Q: What does r²SCAN + transition-state theory give for interstitial H in amorphous In-Ga-Zn oxide (In:Ga:Zn = 1:3:2) (168-atom sample no. 4) (remark: a learned potential made the glass; not checked against measurements)?
A: The ratio of the proton's diffusivity to the deuteron's (at 100 °C) is 2.4, the ratio of the proton's diffusivity to the deuteron's (at 200 °C) is 1.9, the ratio of the proton's diffusivity to the deuteron's (at 300 °C) is 1.7 and the ratio of the proton's diffusivity to the deuteron's (at 400 °C) is 1.6.

Q: What does ωB97M-V//ωB97X-D3(BJ) give for gaseous IrMe(CO)2⁺ (cation of: dicarbonyl(methyl)iridium)?
A: The ground-state spin multiplicity is 2.

Q: What does r²SCAN+rVV10//rev-vdW-DF2 give for H loss from CH3CH2CHC* to give CH3CHCHC* and H* on the Si-terminated (210) facet of TiSi (axis convention b < c < a) (remark: the same calculation in rev-vdW-DF2 missed its lab check)?
A: The activation barrier from the adsorbed reactant is 0.37 eV.

Task: estimate the CCSD(T)//ωB97X-D3(BJ) result for the gas-phase dissociative ionization e⁻ + CuCl → Cu + Cl⁺ + 2 e⁻ (remark: not checked against measurements).
Answer: thermochemical threshold energy at 0 K 16.64 eV

Task: estimate the r²SCAN on r²SCAN+rVV10 geometries result for the reaction Zr-O + H2 → Zr-H + H-O of one molecule with one Zr-O bond in amorphous ZrO2 (at the bond with the lowest transition state found) (remark: barely checked against measurements; a learned potential made the glass; probably about 0.2 eV too low, to judge by coupled cluster on molecules; the search is unsure in glasses with a metal; the attacked bond doesn't fully break; a higher saddle may lie on the way).
Answer: activation barrier (from the molecule's lowest state beside the bond) 0.38 eV

Q: What does LAK on r²SCAN geometries give for the 24 Zn atoms in non-crystalline InGaZnO4 formed by cooling at 3 kelvin per picosecond (melt-quench model no. 8, without defects) (remark: such values missed their lab check; a learned potential made the glass)?
A: The mean size of the quadrupole coupling C_Q of ⁶⁷Zn (over all) is 21.5 MHz, the mean size of the quadrupole coupling C_Q of ⁶⁷Zn (over the 16 bonded to 4 O) is 22.8 MHz and the mean size of the quadrupole coupling C_Q of ⁶⁷Zn (over the 7 bonded to 5 O) is 19.8 MHz.

Q: What does r²SCAN+rVV10 give for Lu,Nb co-doped antipolar orthorhombic Pbca HfO2 with 6.25% Lu and 6.25% Nb on the cation sites (fully relaxed Hf28Lu2Nb2O64 supercell, one special quasi-random structure)?
A: The effective coordination number of O is 3.4 and the mean bond length of O is 2.129 Å.

Task: estimate the r²SCAN+rVV10 result for pseudomorphic Ti on Mg(0001) (3 monolayers).
Answer: work function 3.85 eV, shortest distance from the first layer to substrate Mg 3.06 Å, magnitude of the top layer's Hirshfeld spin moment per atom 2.06 μB and top layer's d-band centre relative to the Fermi level 1.33 eV